PET-OMAD-S (machine-learned potential) gives Pb2CdS2Se (P-3m1) a Voigt–Reuss–Hill shear modulus of 22.86 GPa, an aggregate Young's modulus Y (VRH) of 60.77 GPa, an elastic tensor component C11 of 82.97 GPa, an elastic tensor component C12 of 45.97 GPa, an elastic tensor component C13 of 47.29 GPa and an elastic tensor component C33 of 87.03 GPa.
HSE gives Hf₂Zn₂Sn (Cmmm) an electronic DOS in a window of about ±0.2 eV centered on the Fermi energy of 0.412 states/eV per atom.